Compound; Space group; System; Functional; Remark; Result; experiment
Ga2AlIn3P3As3 (10-10); P31m, No. 157; film thickness 18.5 Å; PBE+D3(BJ); -; electron affinity 3.92 eV; -
TiNbAlC (titanium niobium aluminum carbide); P-6m2, No. 187; tin-for-aluminum substitution (next to 6 Al and 6 Ti), doped with 25% tin; DFT (PBE); -; density of states within about 0.4 eV of the Fermi level 0.364 states/eV per atom; -
GaAlAs2 (gallium aluminum arsenide); Pmn21, No. 31; -; HSE06@PBE; -; calculated smallest direct gap 1.977 eV; -
MnLiAsO4 (1 0 0); I-4, No. 82; film thickness 10.0 Å; PET-OMat-S (machine-learned potential); -; surface energy 0.57 J/m²; -
In2GaAl2As5 (indium gallium aluminum arsenide); Cm, No. 8; selenium-for-arsenic substitution (next to 1 Al and 3 In), 1 out of 15; r2SCAN+D3(BJ); doubtful: it includes the strain energy of another functional's geometry; substitution energy 0.35 eV; -
LiGaS2 (lithium gallium sulfide); P-3m1, No. 164; chlorine-for-sulfur substitution, 1 out of 18; DFT (PBEsol); -; "lattice constant a 3.523 Å; lattice constant c 6.064 Å; mean distance from the doped site to its 6 nearest neighbours 2.657 Å; change in volume per atom 1.142 %"; -
MgInAlO4 (magnesium indium aluminum oxide); R3m, No. 160; (11-20)-oriented surface, film thickness 4.9 Å; DFT (PBEsol); -; ionization potential 5.65 eV; -
half-Heusler SnCuMg; -; -; DFT (r2SCAN); -; lattice constant a 6.176 Å; a = 6.22 Å
Ta3WN4 (tantalum tungsten nitride); P-6m2, No. 187; -; PET-OMAD-S (machine-learned potential); -; bulk modulus 330 GPa; -
ottemannite Sn2S3 (0 1 0); -; film thickness 7.6 Å; HSE06@PBE; -; calculated band gap 2.47 eV; bulk Sn2S3 (Pnma): band gap 1.09 eV
rock-salt PbSe (0 0 1); Fm-3m, No. 225; film thickness 18.6 Å; PBE0@PBE; -; electron affinity 3.31 eV; PbSe (Fm-3m): electron affinity 4.2 eV
HfO2; Pca21; (100) surface, 13.2 Å film; HSE06@PBE; -; calculated band gap 5.95 eV; bulk HfO2 (phase not stated): band gap 5.5 eV (approximate)
B2 NiAl; Pm-3m; (110) surface, 8.1 Å film; DFT (PBE); doubtful: it includes the strain energy of another functional's geometry; surface energy 1.70 J/m²; -
zinc-blende InSb (1 1 0); -; film thickness 13.7 Å; SevenNet-0 (machine-learned potential); -; surface energy 0.32 J/m²; -
cuprite-type Ag2O; -; nitrogen-for-oxygen substitution, 1 out of 8; vdW-DF-cx; doubtful; substitution energy 2.65 eV; -
Ge (1 1 0); Ia-3, No. 206; H-terminated 7.4 Å slab; PW91; -; ionization potential 4.51 eV; -
wurtzite CdSe (11-20); -; film thickness 4.3 Å; DFT (PBE); doubtful: it includes the strain energy of another functional's geometry; surface energy 0.20 J/m²; -
Ga2AlAs3 (gallium aluminum arsenide); Imm2, No. 44; (0 1 0)-oriented surface, film thickness 18.3 Å; PW91; -; ionization potential 5.00 eV; -
Cd3SeS2; Cmc21, No. 36; -; AM05; -; "calculated widest gap near the Fermi level 0.884 eV; calculated gap between filled and empty levels 0.884 eV"; -
YBr3 (yttrium bromide); C2/m, No. 12; sheet, 2-layer slab; PBE+D3(BJ); -; cleavage energy 0.18 J/m²; -
GeBi2Sb2Te7; P-3m1, No. 164; neutral tellurium self-interstitial, supercell size: 36 atoms, reference: pure elements; PET-OMat-S (machine-learned potential); doubtful: it includes the strain energy of another functional's geometry; defect formation energy 1.70 eV; -
rock-salt TaC (1 1 0); -; film thickness 7.9 Å; optB88-vdW; -; density of states within about 0.2 eV of the Fermi level 0.457 states/eV per atom; -
TiTaSi4; C2; Ge substituting for Si (site 1 of 4), 1 in 20; DFT (r2SCAN); -; "lattice constant a 3.540 Å; lattice constant b 13.79 Å; lattice constant c 3.578 Å; mean distance from the doped site to its 8 nearest neighbours 2.652 Å; change in volume per atom 0.655 %"; -
Pt3Ge2 (platinum germanide); Cmcm, No. 63; -; DFT (r2SCAN); -; density of states within about 0.4 eV of the Fermi level 0.382 states/eV per atom; -
YNbO4 (yttrium niobium oxide); P2/c, No. 13; -; DFT-LDA; doubtful: it includes the strain energy of another functional's geometry; energy of formation -3.62 eV per atom; -
SbSI; Pnma; Br substituting for I, 1 in 8; PBE+D3(BJ); -; substitution energy -0.21 eV; -
MnIn2O4 (manganese indium oxide); Fd-3m, No. 227; neutral antisite indium on the manganese sublattice, 28-site supercell; HSE03; doubtful: the moment doesn't fit the electron count, so bands are partly filled on this k-mesh; "calculated widest gap near the Fermi level 1.122 eV; calculated gap between filled and empty levels 0.000 eV; net spin moment of the cell 5.5 μB; largest spin moment on one atom 4.530 μB"; -
TaW2 intermetallic; Fmmm, No. 69; (0 0 1)-oriented surface, film thickness 6.8 Å; optB86b-vdW; doubtful: it includes the strain energy of another functional's geometry; surface energy 3.72 J/m²; -
Be3La2As4; P-6m2; -; PET-MAD-S 1.6 (machine-learned potential); -; energy of formation -0.74 eV per atom; -
PdNiAg2 intermetallic; Pmmm, No. 47; (1 1 0)-oriented surface, film thickness 9.1 Å; DFT (PBE); -; "mean distance to the nearest neighbour 2.644 Å; distance between the film's outermost nuclei 7.000 Å; shortest distance between two atoms 2.456 Å"; -
KTl2Bi intermetallic; Fm-3m, No. 225; (1 1 0)-oriented surface, film thickness 8.6 Å; DFT (PBE); -; density of states within about 0.2 eV of the Fermi level 0.371 states/eV per atom; -
fcc Ti; -; zinc substitutional, 1 out of 27; DFT (PBE); -; substitution energy -0.51 eV; -